compound; system; method; remark; result
single rhodium atom on the (100) face of tungsten; -; transition-state theory on RPBE with r²SCAN+rVV10's prefactor; the same calculation in r2SCAN+rVV10 missed its lab check on barriers; "adatom hop rate per path along the second-easiest diffusion direction at 25 °C 0.00016 s⁻¹; adatom hop rate per path along the second-easiest diffusion direction at 100 °C 0.28 s⁻¹; adatom hop rate per path along the second-easiest diffusion direction at 250 °C 1300 s⁻¹; adatom hop rate per path along the second-easiest diffusion direction at 400 °C 140000 s⁻¹"
amorphous ternary oxide containing indium and zinc in a mole ratio of 1 to 1; "In atom (bonded to 6 O; 3.44 Å from the defect) at an O vacancy with one H 2.3 Å away (charge -1; as H on metal; the missing O was bonded to 1 In and 3 Zn; the metals nearest to the vacant site are In at 1.5 Å, Zn at 1.7 Å, Zn at 1.9 Å, Zn at 2.4 Å and Zn at 3.4 Å)"; r²SCAN; "such values missed their lab check, which had only other elements; a learned potential made the glass; it may ionize in a larger cell; metals trap two of the electrons, and in HSE06 such forms are almost never as stable as charge +1"; "C_Q (e²qQ/h) of ¹¹⁵In 254 MHz; quadrupolar asymmetry parameter ηQ 0.37"
α-cristobalite SiO2(101) surface with a single-silanol density of 4.9 nm⁻²; "reaction O-Mn(EtCp)* + H2O + H2O → O-Mn(OH)* + EtCpH + H2O (co-reactant's ligand exchange; following O-H* + Mn(EtCp)2 → O-Mn(EtCp)* + EtCpH; the grafted Mn is bonded to one O and one OH of the surface), periodic surface cell, 1.63 nm²"; RPBE//r²SCAN+rVV10; r2SCAN+rVV10 missed its lab check on barriers; "Ea from the adsorbed state 0.98 eV; relative energy of the transition state (zero = separated reactants) 0.26 eV; reverse barrier from the adsorbed products 0.88 eV; overall barrier height, largest energy difference between any state and a later, higher one, counting desorption 0.98 eV"
single oxygen atom on the (110) face of niobium; -; RPBE; not checked against measurements; energy of adsorption from the free atom (negative for stable adsorption) -7.375 eV
CH3CHI/Ru(0001) precovered with tmm at a density of 2.9 nm⁻²; 1.02 nm² cell, tmm: trimethylenemethane; RPBE//rev-vdW-DF2; the same calculation in rev-vdW-DF2 missed its lab check on clean surfaces; "formation energy taking CH4(g), HI(g) and H2(g) as reference states 3.87 eV; shift in adsorption energy vs. the clean surface (positive if weaker) 0.54 eV"
six-coordinate site of α-AlF3(01-12); reaction Al(acac)2* + F* → Al vacancy + AlF(acac)2(g) at a top Al atom (originally bonded to 6 F), 1.92 nm^2 surface supercell; ωB97M-V//r²SCAN+rVV10; "not checked against measurements; a state may be metastable"; E_des(etch product) 5.93 eV
amorphous In-Ga-Zn oxide (In:Ga:Zn = 1:3:6); "Ga atom (bonded to 4 O; 3.11 Å from the defect) at an O vacancy (charge +2; the missing O was bonded to 1 Ga and 3 Zn; nearest metals Zn at 2.2 Å, Ga at 2.3 Å, Zn at 2.5 Å, Zn at 2.6 Å and Ga at 3.1 Å)"; HSE06 on r²SCAN geometries; "such values missed their lab check; a learned potential made the glass; includes a lasting rearrangement of the glass"; ⁷¹Ga quadrupole coupling constant (C_Q) -19.0 MHz
pseudomorphic Si0.5Ge0.5 on Si(001); "Si atom (bonded to 4 Si at 2.34 to 2.36 Å; 3.9 Å from the defect's centre; 3.4 Å into the Si from the interface) at a Si vacancy (charge 0; 3.4 Å into the Si from the interface) in a stack"; HSE06 ΔSCF; "atoms' shifts narrowly missed their lab check; one small model of the interface; the frozen core made Si's shifts 12% too large in test molecules"; XPS binding-energy shift of Si 2p from the same atom's defect-free value -0.15 eV